Calculated properties

Calculations on the Ti-Cl pair (Ti on Mo's site and Cl on Mo's site) in Mo in Im-3m (108-site supercell, 2.40 Å apart, on lattice sites 2.73 Å apart, sharing 1 host neighbour) with r2SCAN yield a relaxation volume change ΔV_rel on pairing of 0.9 Å^3, a largest displacement among the host lattice atoms of 0.08 Å, a q_Bader(Ti) of 1.19 e, a minimum Ti-Mo distance of 2.73 Å, an off-centre shift of titanium relative to its lattice site of 0.03 Å and a q_Bader(Cl) of -0.83 e. Calculations on the etch step (*Ge)2(*GeBr)GeBr + NH3(g) → (*Ge)2(*GeBr)Ge(NH2) + HBr(g) (NH3 replacing Br) on Ge(100)-2×1 with the dangling bond of every dimer atom saturated by one Br (in-plane cell area of 1.28 nm²) with r2SCAN+rVV10 (remark: not checked against measurements) yield an adsorption energy of the pre-reaction complex (negative if exothermic) of -0.20 eV, an energy of the separated products relative to the separated reactants of 0.78 eV, a ΔE_rxn from isolated reactants to adsorbed products (before desorption) of 0.54 eV and a desorption energy E_des of the volatile product of 0.24 eV. Calculations on the reaction O-ZnEt* + H2O → O-Zn(OH)* + C2H6 (co-reactant's ligand exchange; following O-H* + ZnEt2 → O-ZnEt* + C2H6; the grafted Zn is bonded to one O and two OH of the surface) on hydroxylated α-phase Al2O3(0001) at 15.3 bridging OH per nm² (simulation cell of area 1.37 nm²) with r2SCAN+rVV10 (remark: the reference surface relaxed to a lower form) yield a length of the newly formed Zn–O bond in the product of 1.79 Å. With LDA, we obtain for barium-doped Hf0.5Zr0.5O2 in the polar Pca2_1 phase, Ba on 3.12% of cation sites with compensating V_O on 1.56% of O sites (uniform cation-plane-crossing switching path through Pbcm (oxygen crosses), (001) film, ε_biax = +3%, one quasirandom Zr16Hf15BaO63 cell) (remark: the same calculation in r2SCAN+rVV10 missed its lab check; real films switch at far lower fields) an intrinsic Ec from the steepest slope of the path (forward) of 15.0 MV/cm and an Ec (intrinsic, max. path slope, backward) of 14.9 MV/cm. With r2SCAN, we obtain for an ordered alloy formed by replacing 1 out of every 8 Ga atoms with Al in gallium arsenide in #216 (neutral Ga7AlAs8 supercell, space group F-43m, (111)[11-2] shear, all other stress components relaxed) a smallest gallium–arsenic separation at maximum stress between atoms that were neighbours at zero strain of 2.44 Å, a longest Ga-As distance at maximum stress among pairs that are neighbours in the undeformed lattice of 2.58 Å, a smallest aluminum–arsenic separation at maximum stress between atoms that were neighbours at zero strain of 2.44 Å and a longest Al-As distance at maximum stress among pairs that are neighbours in the undeformed lattice of 2.55 Å. Calculations on a vacancy on the oxygen sublattice neighboring a tungsten atom occupying a hafnium lattice site in m-hafnia (oxygen site having 3 hafnium neighbours, mean distance 2.08 Å, excess of spin-up over spin-down worth 2 μB at charge -2 and 1 μB at charge -3) with r2SCAN (remark: the spin is unsure) yield a mass-weighted lattice relaxation ΔQ between the -2 and -3 charge states of 2.25 amu^½ Å and a maximum atomic displacement between charge states -2 and -3 of 0.08 Å. With binary-encounter-Bethe (BEB) theory on Hartree-Fock orbitals with an ωB97M-V threshold, we obtain for gaseous SnCl4(PH3) (name: tetrachloro(phosphine)tin) (remark: this method missed its lab check) a total electron-impact ionization cross section at the peak of 19.6 Å². Calculations on HMe-amd* → Me-amd* + H* on the Al/Ru-terminated RuAl(110) surface (HMe-amd: N,N'-dimethylacetamidine, Me-amd: N,N'-dimethylacetamidinate) with rev-vdW-DF2 (remark: this method missed its lab check) yield an activation energy from the adsorbed reactant of 0.87 eV and an energy of the activated complex relative to the reactant in the gas phase of -1.19 eV. Calculations on an adlayer of atomic I on Al-terminated D023-ZrAl3(110) (1.47 nm² cell) with optB88-vdW//rev-vdW-DF2 (remark: not checked against measurements) yield an average formation energy per adsorbate with respect to I2 gas, 0.7 adsorbates/nm² of -2.00 eV, an average formation energy per adsorbate with respect to I2 gas, 2.0 adsorbates/nm² of -2.01 eV, an average formation energy per adsorbate with respect to I2 gas, 2.7 adsorbates/nm² of -1.92 eV, an average formation energy per adsorbate with respect to I2 gas, 4.1 adsorbates/nm² of -1.84 eV, an average formation energy per adsorbate with respect to I2 gas, 4.8 adsorbates/nm² of -1.78 eV and an average formation energy per adsorbate with respect to I2 gas, 5.4 adsorbates/nm² of -1.70 eV. Calculations on the band of the antisymmetric C-H stretch of CH3 bonded to Si (6 modes per cell) at the reacting site before the step O-SiMe3* + ZrCl4 → O-ZrCl3* + SiMe3Cl (earlier: SiMe3(NMe2) binds at O-H and loses NMe2 as HNMe2) on hydroxylated (101) face of α-cristobalite SiO2 with 4.9 OH nm⁻² present as single silanols (simulation cell of 1.6 nm²) with PBEsol (remark: such values missed their lab check in r2SCAN+rVV10) yield an intensity-weighted mean harmonic frequency of 3036 cm-1. Calculations on polar o-ZrO2 co-doped on the cation sublattice with Mg (3.12%) and W (3.12%) (zero stress, one Zr30MgWO64 SQS supercell, coherent switching path through the t-phase) with r2SCAN+rVV10 (remark: not checked against measurements) yield an energy barrier to polarisation reversal, ΔEb of 37.6 meV per formula unit, an energy difference between the reversed and initial states at fixed dopant positions of -1.3 meV per formula unit and a half the switched polarization along c of 52.9 μC/cm2. Calculations on the gas-phase ligand exchange Mo((CH3)3CN)2Cl2 + BH3 → MoH((CH3)3CN)2Cl + BH2Cl with PBE0-D3(BJ)//ωB97X-D3(BJ) (remark: not checked against measurements) yield an enthalpy change of the reaction at 298 K of 25.3 kJ/mol. With r2SCAN, we obtain for Zr migration by the vacancy mechanism in NbN in P-6m2 (on Nb's site, paired with a vacancy of Nb) a net Bader charge of the Zr atom in the transition state of 1.92 e, a magnetic moment of Zr at the transition state of 0 μB, a relaxation volume at the saddle point of 0.4 Å^3, a nearest zirconium-nitrogen distance at the transition state of 2.22 Å and a nearest zirconium-niobium distance at the transition state of 2.89 Å. With HSE06, we obtain for V_Al near the SiO2/Al0.25Ga0.75N interface on the polar faces of Al0.25Ga0.75N (depth 5.9 Å into Al0.25Ga0.75N from interface 1 (metal-face Al0.25Ga0.75N(0001)/SiO2 interface), bonded to 4 N) (remark: one site in one model; the defect moves or rebonds away from this site; includes a wider rearrangement of the stack; not converged with the cell's size; an unsure charge correction; this method missed its lab check) a +4/+3 CTL relative to the Al0.25Ga0.75N VBM of 0.20 eV, an EC − Et (+4/+3, Al0.25Ga0.75N) of 3.52 eV, a (+4/+3) charge transition level above the VBM of amorphous SiO2 of 1.10 eV and an E_CBM(a-SiO2) − ε(+4/+3) of 6.37 eV. Calculations on the reaction Ga(CH3)2* → GaCH3* + CH3* (decomposition of an adsorbed fragment; the group's CH3 moves to a surface Ga atom that is bonded to its site, and its Ga atom bonds to a surface Ga atom that is bonded to its site) at two bonded surface atoms (Ga-CH3 and P-Ga(CH3)2) on otherwise clean GaP(110) (1.25 nm² cell) with transition-state theory on HSE06-D3(BJ)//r2SCAN+rVV10 (remark: r2SCAN+rVV10 missed its lab check on barriers) yield a base-10 logarithm of the rate constant in s⁻¹ for crossing the activation barrier at 400 °C of 7.9, a base-10 logarithm of the rate constant in s⁻¹ for crossing the activation barrier at 550 °C of 8.7 and a base-10 logarithm of the rate constant in s⁻¹ for crossing the activation barrier at 700 °C of 9.3. Calculations on a Hf atom (bonded to 6 O at 2.04 to 2.50 Å and 1 N at 2.22 Å; bonded to the added N; 3.0 Å into the amorphous HfO2 from the electrode's outer plane) at interstitial N (0.9 Å outside the electrode's outer plane) in a stack of amorphous HfO2 MIM capacitor with Pt(111) electrodes with LAK ΔSCF on r2SCAN geometries (remark: atoms' shifts narrowly missed their lab check; one small model of the interface; the stack has a lower, rebuilt form; the frozen core made Hf's shifts 21% too large in test molecules) yield a Hf 4f binding energy shift with respect to the same atom without the defect of -0.28 eV.